DFT results

Formula	Case	Method	Remark	Shortest adsorbate–surface F–Cu distance [angstrom]	Length of the longest bond from fluorine to surface copper [angstrom]	Vertical distance above the highest heavy atom of the adsorbate-free surface [angstrom]
clean Cu(111) surface	F atom (bonded to 3 Cu of the surface; one of 2 alike) of reacted F2 (split into 2 × F (on Cu)), adsorbate coverage of 1.14 per nm²	r2SCAN+rVV10	other products may be lower	2.00	2.16	1.4